wurtzite AlN, C-C pair (C<sub>N</sub>–C<sub>N</sub>), charge -1, spin 1/2, about Cs symmetry, nucleus: Al with 1 C at 1.91 Å and 3 N at 1.91 to 1.93 Å, 1.91 Å from the atom with the most spin / DD-PBE0 on HSE06 geometries / quadrupole coupling constant C<sub>Q</sub>(²⁷Al) -7.83 MHz / net spin within the atom's Voronoi cell 0.001 electrons